First-principles data

NiPtO3 in R-3 by vdW-DF2 → calculated electronic band gap 1.2 eV
Nb-Au compound Nb3Au2 in I4/mmm, no. 139 by r2SCAN+rVV10 → calculated electronic band gap 0.0 eV
STeW in P-3m1, no. 164 by rev-vdW-DF2 → calculated electronic band gap 0.2 eV
LiCuGa2Se4 (lithium copper gallium selenide) in I-4, no. 82, uniaxial strain ε = +1.5% along [110] by HSE06 hybrid DFT → calculated electronic band gap 2.1 eV